DFT results

crystal, space group, method, elastic constant C44 [GPa], Poisson's ratio (Hill average), longitudinal speed of sound in a polycrystal [km/s], transverse speed of sound in a polycrystal [km/s], elastic Debye temperature [K]
TiTa4W5, P4/mmm, EAM (force field), 120.4, 0.309, 4.692, 2.465, 320.7